First-principles data

At the HISS level, the Al-Zr pair (Al_{Si}–Zr_{Si}) in quartz (SiO2) (P3221) (μ_tot(q = 0) = 1 μB, μ_tot(q = -1) = 0 μB) (remark: the pair isn't bound at some charges; this method missed its lab check) shows a trap level E_t − E_v (1-/0) of 2.24 eV and a trap depth E_c − E_t (1-/0) of 6.73 eV. According to HSE06, an Ag interstitial in alpha-Al2O3 (R-3c) (ground-state structure at each charge state q) (remark: the same atoms are lower as another defect; not checked against measurements) has a trap level E_t − E_v (1+/2+) of 1.90 eV, a pressure coefficient of ε(+2/+1) − E_V of -4 meV/GPa and a linear pressure coefficient of E_CBM − ε(+2/+1) of 55 meV/GPa. At the r²SCAN level, the Ge-Se pair (Ge_{Si}–Se_{Si}) in Si (μ_tot(q = +1) = 1 μB, μ_tot(q = 0) = 0 μB) (remark: this method missed its lab check) shows a trap level E_t − E_v (0/1+) of 0.59 eV and a trap depth E_c − E_t (0/1+) of 0.18 eV. According to HSEsol, the Sc-Li pair (Sc_{Hf}–Li_{i}) in monoclinic HfO2 (ground-state structure at each charge state q) (remark: not checked against measurements) has a trap level E_t − E_v (0/1+) of 0.28 eV, a pressure coefficient of ε(+1/0) − E_V of 9 meV/GPa and a linear pressure coefficient of E_CBM − ε(+1/0) of 2 meV/GPa. According to DD-r2SCAN, a missing O atom in ZrSiO4 (I41/amd) (spin state with total moment 1 μB for defect charge -1 and 0 μB for defect charge -2, metastable form of the defect at charge -1) (remark: the spin is unsure; a lower electronic state was found) has a trap level E_t − E_v (2-/1-) of 6.73 eV and a trap depth E_c − E_t (2-/1-) of 0.95 eV.